{"formula": "cubic SrO(100)/anti-Ruddlesden-Popper Ca4P2O(001) interface", "xc": "r2SCAN+rVV10 with HSE06 band edges", "Ev(film) - Ev(substrate) [eV]": -2.19, "Ec(film) - Ec(substrate) [eV]": 0.554}
{"formula": "rhombohedral InF3(01-12)/rhombohedral AlF3(10-11) interface", "xc": "r2SCAN+rVV10 with HSE06 band edges", "Ev(film) - Ev(substrate) [eV]": 0.922, "Ec(film) - Ec(substrate) [eV]": -3.39}
{"formula": "tetragonal CuBSe2(110)/X1-La2SiO5(10-1) interface", "xc": "r2SCAN+rVV10 with HSE06 band edges", "Ev(film) - Ev(substrate) [eV]": 1.92, "Ec(film) - Ec(substrate) [eV]": -1.98}
{"formula": "cubic GeTe(110)/zircon-type ZrSiO4(100) interface", "xc": "r2SCAN+rVV10 with HSE06 band edges", "Ev(film) - Ev(substrate) [eV]": 4.52, "Ec(film) - Ec(substrate) [eV]": -1.69}
{"formula": "tetragonal BaHI(001)/chalcopyrite AgAlTe2(101) interface", "xc": "r2SCAN+rVV10 with HSE06 band edges", "Ev(film) - Ev(substrate) [eV]": -0.955, "Ec(film) - Ec(substrate) [eV]": 0.576}
{"formula": "tetragonal ZrO2(100)/kesterite Cu2ZnSnS4(100) interface", "xc": "r2SCAN+rVV10 with HSE06 band edges", "Ev(film) - Ev(substrate) [eV]": -3.00, "Ec(film) - Ec(substrate) [eV]": 1.36}
{"formula": "perovskite CaSnO3(100)/perovskite LaRhO3(100) interface", "xc": "r2SCAN+rVV10 with HSE06 band edges", "Ev(film) - Ev(substrate) [eV]": -1.85, "Ec(film) - Ec(substrate) [eV]": 0.210}
{"formula": "palmierite-type Ba3P2O8(0001)/palmierite-type Sr3V2O8(0001) interface", "xc": "r2SCAN+rVV10 with HSE06 band edges", "Ev(film) - Ev(substrate) [eV]": -0.191, "Ec(film) - Ec(substrate) [eV]": 1.63}
{"formula": "orthorhombic BaTiO3(010)/tetragonal InGaP2(100) [zincblende (110)] interface", "xc": "r2SCAN+rVV10 with HSE06 band edges", "Ev(film) - Ev(substrate) [eV]": -3.22, "Ec(film) - Ec(substrate) [eV]": -1.48}
{"formula": "cubic AlAs(110)/orthorhombic CuSbS2(001) interface", "xc": "r2SCAN+rVV10 with HSE06 band edges", "Ev(film) - Ev(substrate) [eV]": 0.420, "Ec(film) - Ec(substrate) [eV]": 0.760}
{"formula": "F-43m ZnSe(100) on I41/a BaWO4(001)", "xc": "r2SCAN+rVV10 with HSE06 band edges", "Ev(film) - Ev(substrate) [eV]": 3.47, "Ec(film) - Ec(substrate) [eV]": -0.406}
{"formula": "tetragonal MgF2(100)/rock-salt MgO(100) interface", "xc": "r2SCAN+rVV10 with HSE06 band edges", "Ev(film) - Ev(substrate) [eV]": -4.87, "Ec(film) - Ec(substrate) [eV]": -1.93}
{"formula": "tetragonal AlGaAs2(112) [zincblende (110)]/orthorhombic AlGaN2(100) [wurtzite (11-20)] interface", "xc": "r2SCAN+rVV10 with HSE06 band edges", "Ev(film) - Ev(substrate) [eV]": 1.77, "Ec(film) - Ec(substrate) [eV]": -0.868}
{"formula": "rock-salt KF(100)/orthorhombic Sb2S3(100) interface", "xc": "r2SCAN+rVV10 with HSE06 band edges", "Ev(film) - Ev(substrate) [eV]": -2.51, "Ec(film) - Ec(substrate) [eV]": 4.11}
{"formula": "fluorite CaF2(110)/tetragonal CuAlS2(110) interface", "xc": "r2SCAN+rVV10 with HSE06 band edges", "Ev(film) - Ev(substrate) [eV]": -4.83, "Ec(film) - Ec(substrate) [eV]": 1.53}
{"formula": "cubic RbF(100)/cubic PbTiO3(100) interface, coincidence cell 2", "xc": "r2SCAN+rVV10 with HSE06 band edges", "Ev(film) - Ev(substrate) [eV]": -3.09, "Ec(film) - Ec(substrate) [eV]": 1.95}